formula	space group	system	theory	result
tetragonal In2 O6 Sr3	I4/mmm	(001) plane strained biaxially by +1.5%, remaining dimensions unchanged	HLE16	mean electron effective mass 0.39 m_e
rhombohedral C1 Mn2 Zn1	R-3m	-	LDA	net magnetic moment 0.94 μB/atom